{"compound": "tetragonal PbTiO3", "space_group": "P4mm", "system": "Cu on Ti's site", "method": "DFT-r2SCAN", "remark": "the spin is unsure; this charge state isn't settled", "μ_Cu in the PAW sphere at defect charge state q = -1 [μ_B]": 0.91, "μ_Cu in the PAW sphere at defect charge state q = -2 [μ_B]": 0.66}